Computed values

cubic SnTi3 [Pm-3m] by HSE12 -> mean density of states in a window of roughly ±0.4 eV centred on E_F 0.745 states/eV per atom
TaNbSi2P2 [P4mm] by DFT (PBEsol) -> mean density of states in a window of roughly ±0.4 eV centred on E_F 0.225 states/eV per atom